quartz (silicon dioxide) (P3221, #154), P_{O} center, N↑ − N↓ equivalent to 1 μB at q = +2 and 2 μB at q = +1, higher-lying local minimum at q = +2 by r2SCAN (remark: it has rearranged away from the named sites; the spin is unsure; a lower electronic state was found; one vibration describes it poorly; such barriers missed their lab check, and real ones can be far lower) => classical capture barrier from the configuration-coordinate curves (hole capture at charge +1) 0.45 eV
diamond cubic silicon, Fe_{Si} center, net magnetization 4 μB (q = 0), 5 μB (q = -1) by DD-r²SCAN (remark: the spin is unsure) => mass-weighted displacement ΔQ between the charge states (0/-1) 1.31 amu^½ Å, largest displacement of an atom between the charge states (0/-1) 0.07 Å